Simulation summary

We ran r2SCAN on CaMgSc4O8 (space group R3m, no. 160) and found that its n(Sc 3d) per atom summed over filled states is 1.2, its occupied Sc 3d band centre relative to the VBM is -2.09 eV, its n(O 2p) per atom summed over filled states is 5.1 and its occupied O 2p band centre relative to the VBM is -1.58 eV.
We ran r2SCAN on cuprous selenide (space group P43212, no. 96) and found that its n(Cu 3d) per atom summed over filled states is 9.8, its occupied Cu 3d band centre relative to the VBM is -2.50 eV, its n(Se 4p) per atom summed over filled states is 4.9 and its occupied Se 4p band centre relative to the VBM is -4.20 eV.